[DFT (r2SCAN)] Sr7Ru12O36(O2)2 in C2/m (remark: with most of the surface rearranged): particle elongation (Gibbs–Wulff construction) = 1.01, relative area of the most exposed facet family in the Wulff construction = 64 %
[DFT (r2SCAN)] Sc4AlN3 in Cmcm, orthorhombic, (190) surface: surface formation energy = 1.3 J/m2
[r²SCAN+rVV10] Hf5Sn7O24 in Pmmm, orthorhombic: volume per atom = 12 Å³ per atom
[hybrid DFT (HSE06)] Cs2Sn2O3 in I213, cubic: theoretical band-gap energy = 2.1 eV
[DFT (r2SCAN)] Mn4GeSe8 in F-43m: bulk elastic modulus = 46 GPa
[r²SCAN+U ΔSCF, scaled to measurement] strontium chlorapatite (Sr5(PO4)3Cl): predicted lowest 4f → 5d excitation energy of Eu²⁺ = 2.95 eV
[DFT (r2SCAN)] Ti2Si2Se in P4/nmm (remark: the magnetic order is undecided): magnetic moment per atom = 0.0 Bohr magnetons per atom
[DFT (r2SCAN)] V6CrHg2 in I4/mmm, tetragonal: calculated density = 9.22 g/cm3, energy above the convex hull of competing phases = 76 meV per atom, cohesive energy per atom = 3.53 eV/atom, density of states at the Fermi level = 0.80 per eV per atom
[DFT (PBEsol)] Hf3Os2Pd2 in I4/mmm: modulus of rigidity (G) = 93 GPa, elastic modulus = 243 GPa
[r²SCANh] Bi3Ge5O12(BO3)(TeO3) in P1: theoretical minimum direct band gap = 4.80 eV, calculated density = 5.72 g/cm3
[DFT (r2SCAN)] Ni4B3 in C2221, (310) surface, no spin: workfunction = 5.2 eV
[r²SCAN+U] MgNi2O4 in P2/m, monoclinic: E_f = -1.6 eV/atom